Simulation summary

According to MACE-MPA-0 (machine-learned potential), a (100)-oriented surface of SnPb4Se5 [C2/m, monoclinic] (18.6 Å thick film) has a surface energy per unit area of 0.3 J m-2.